Calculated properties

r²SCAN+rVV10 run on BaBi₂Pt (No. 63) finished: plasma frequency = 3.65 eV, rms Fermi velocity = 7.04 ×10⁵ m/s, resistivity times mean free path = 26.9 ×10⁻¹⁶ Ω m², lowest plasma frequency = 2.32 eV, highest plasma frequency = 4.30 eV, resistivity times mean free path along best axis = 19.6 ×10⁻¹⁶ Ω m²